Simulation summary

* MnFePtCo [Imm2]: BEEF-vdW density of states within about 0.4 eV of the Fermi energy 1.265 states/eV per atom, largest single-site spin moment (m_max) 2.724 μ_B
* ordered GaP0.25As0.25Sb0.5 [I-42m, tetragonal]: GGA-PBEsol ΔEf -0.20 eV per atom
* VSeS [R-3m, rhombohedral]: PBEsol+DMFT largest screened d-shell local moment in the paramagnetic phase 0.476 μ_B, maximum instantaneous local moment of a d shell 1.901 μ_B, quasiparticle mass enhancement 1.454
* Ir3Co3Cr2 [Fmmm, orthorhombic], ε_[100] = +1.5%, uniaxial: GGA-PBEsol (remark: doubtful) density of states within about 0.2 eV of the Fermi energy 1.005 states/eV per atom, spin polarisation near the Fermi level 23.96 %, largest single-site spin moment (m_max) 1.538 μ_B, elastic strain energy 3.004 meV atom⁻¹, σ (uniaxial, tension positive) 4.972 GPa
* NiAgF4 [Cmmm]: vdW-DF-C09 density of states within about 0.2 eV of the Fermi energy 0.517 states/eV per atom, spin polarisation near the Fermi level 13.79 %, largest single-site spin moment (m_max) 1.110 μ_B
* SnCuNiPd [Pmmm, orthorhombic]: LDA cell volume per atom 13.5 Å³ per atom
* Cd2IrSr2 [C2/m, monoclinic]: PBEsol+SOC density of states within about 0.2 eV of the Fermi energy 0.515 states/eV per atom
* AgBC4N4 [P-43m], -0.8% uniaxial strain along [001]: GGA-PBEsol conduction-band effective mass 2.77 m₀